HfSiO4 (I41/amd), B on Si's site next to N on O's site, in its lowest form at each charge by DD-r2SCAN (remark: the pair may not be bound; not checked against measurements) → V_rel (q = -2, EF = VBM) -1.9 Å3, ΔV_rel (q = -2, EF = EC) -9.7 Å3, rate of change of the formation energy with equibiaxial tensile strain in (001), charge -2, Fermi level at the top of the valence band 36 meV/%, rate of change of the formation energy with uniaxial-stress tensile strain along [100], q = -2, Fermi energy at the valence band edge, lowest value over orientations 15 meV/%, max. dE_f/dε over orientations (uniaxial stress ∥ [100], tensile ε > 0, q = -2, EF = E_VBM) 19 meV/%
gaseous VH2, name: vanadium dihydride by binary-encounter-Bethe (BEB) theory on G0W0 levels//ωB97X-D3(BJ) (remark: not checked against measurements) → total electron-impact ionization cross section at 70 eV 5.83 Å², total electron-impact ionization cross section at 100 eV 5.59 Å², total electron-impact ionization cross section at 200 eV 4.48 Å², total electron-impact ionization cross section at 500 eV 2.70 Å², total electron-impact ionization cross section at 1000 eV 1.66 Å²
amorphous In-Ga-Zn oxide (In:Ga:Zn = 1:1:2), Zn atom (bonded to 4 O; 3.81 Å from the defect) at an O vacancy (charge +2; the missing O was bonded to 1 Ga and 3 Zn; nearest metals Zn at 1.7 Å, Zn at 2.4 Å, Ga at 2.4 Å, Zn at 3.0 Å and Ga at 3.3 Å) by LAK on r2SCAN geometries (remark: such values missed their lab check; a learned potential made the glass; includes a lasting rearrangement of the glass) → zinc-67 quadrupolar coupling C_Q -13.9 MHz
amorphous mixed oxide of indium, gallium and zinc in the atomic proportions 1:4:1, O atom (bonded to 1 In, 2 Ga and 1 Zn; 2.57 Å from the defect) at an O vacancy (charge +2; the missing O was bonded to 1 In, 2 Ga and 1 Zn; nearest metals Ga at 1.9 Å, Zn at 2.2 Å, In at 2.3 Å, Ga at 2.4 Å and Ga at 3.5 Å) by r²SCAN (remark: not checked against measurements; a learned potential made the glass; includes a lasting rearrangement of the glass; without the cell's charged background, about 0.2 eV higher per unit of positive charge; with the core hole its sign may differ) → O 1s BE shift (initial state only) vs. mean O BE of the defect-free film 0.24 eV, O 1s binding energy shift in the initial-state approximation, relative to the same atom without the defect 0.18 eV
a-HfO₂, initially bare, with O swapped for 2 Cl at 5.0 nm⁻², recoil ejection of HfCl4 from the surface, collective outward-normal kick to HfCl₄ including bridging ligands, 1 Hf-O, 1 Hf-Cl and 1 Cl-Hf surface bonds, Hf 1.94 Å below the highest atom, 1.19 nm² cell, 0 K by r2SCAN molecular dynamics (remark: not checked against measurements; a learned potential made the glass) → outward translational energy of desorbed HfCl₄ (estimated, 3.451 eV recoil) 0.96 eV, outward translational energy of desorbed HfCl₄ (estimated, 5.752 eV recoil) 2.71 eV
zinc-blende ZnS, N at the S position (N_S), total magnetic moment 1 μB for q = 0 and 0 μB for q = -1 by DD-r2SCAN (remark: one vibration describes it poorly; from an extrapolated curve; such values missed their lab check) → HR factor, q = 0, starting at the q = -1 geometry 51
Cu(111)-adsorbed Si(CH₃)₂(OC(CF₃)(CHC(CF₃)(O))) by RPBE//rev-vdW-DF2 (remark: the same calculation in rev-vdW-DF2 missed its lab check) → E_f vs. CH₄(g), SiH₄(g), H₂O(g), HF(g) and H₂(g) 13.39 eV
MgZnSe2 (P-4m2), vanadium (V, which isn't a vacancy) on Zn's site, an ordered alloy by DD-RSH-CAM (remark: this method missed its lab check on levels) → photoluminescence linewidth at 300 K for recombination of a conduction-band electron with the defect in charge state +1 0.42 eV
amorphous In-Ga oxide (In:Ga = 1:5), Ga atom (bonded to 4 O at 1.78 to 1.91 Å), defect-free, quenched sample 3 by HSE06 on r2SCAN geometries (remark: such values missed their lab check; a learned potential made the glass) → ⁷¹Ga quadrupole coupling constant (C_Q) 22.0 MHz
•N≡Ga3 dangling bond with an added F, near the interface of SiO₂ on polar-face GaN, distance from interface 2 1.1 Å, within GaN, (0001̄) N-face in contact with SiO₂ by TASK (remark: one site in one model; a metastable level in HSE06; a lower structure may be missing; the carrier is trapped on other atoms nearby; the same calculation in HSE06 missed its lab check) → +1/0 trap level above the GaN valence band edge 0.09 eV
tetragonal SrTiO₃, Ir at the Ti position (Ir_Ti), charge 0, spin 1/2, about C1 symmetry, nucleus: O with 2 Ti at 1.88 to 2.03 Å and 2 Sr at 2.67 to 2.69 Å, 4.44 Å from the atom with the most spin by r2SCAN on HSE06 geometries (remark: some of the distortion may be the host's own) → ¹⁷O NQCC -0.77 MHz, Voronoi spin population of the atom 0.009 electrons
reaction Rh(cod)(Cp)* → Rh(cod)* + (Cp)* on Rh(111) precovered with 7.6 CO per nm², 1.57 nm² cell, cod: 1,5-cyclooctadiene by r2SCAN+rVV10//rev-vdW-DF2 (remark: the same calculation in rev-vdW-DF2 missed its lab check on clean surfaces' barriers; the path may rise further; only an estimate, as no saddle converged; the slab's lower magnetic state isn't used) → activation barrier relative to the adsorbed reactant 0.37 eV
hydroxylated α-Al2O3(0001), with 15.3 bridging OH per nm², reaction O-H* + Ta(OEt)5 → O-Ta(OEt)4* + EtOH (first ligand exchange), 1.37 nm² cell by HSE06-D3(BJ)//r2SCAN+rVV10 (remark: r2SCAN+rVV10 missed its lab check on barriers; the path ends above the lowest product, and the step's own rise may be far lower) → effective barrier with desorption included (largest climb from any state to a later one along the reaction path) 1.48 eV
an O vacancy near the interface of amorphous Al2O3 on monolayer WSe2, 4.1 Å into the amorphous Al2O3 from interface 1, at a site bonded to 4 Al by r2SCAN+rVV10 (remark: one site in one model; one charge is only metastable; the glass itself may hold the carrier; the same calculation in HSE06 missed its lab check) → +1/0 transition energy above the valence-band top of single-layer WSe₂ 1.51 eV
3C-SiC, N at an interstitial site (Nᵢ), 3C polytype, charge 0, C2v symmetry, local vibrational mode: the 4th highest of 4, in a phonon gap by r²SCAN (remark: its lab check passed, but had no case like this) → ν_harm(¹⁵N) − ν_harm(¹⁴N) for isotopic substitution of the defect N -3.2 1/cm
the reaction HCOOH* → CHOH* + O* on Ru(10-15) precovered with 5.9 C2H5 per nm², 1.35 nm² cell by r2SCAN+rVV10//rev-vdW-DF2 (remark: the same calculation in rev-vdW-DF2 missed its lab check on clean surfaces' barriers; the layer rearranges into a higher form than its reference, and a lower one may exist; the layer has a lower arrangement that the search missed; the search may have missed a lower arrangement of the layer) → activation barrier relative to the adsorbed reactant 1.02 eV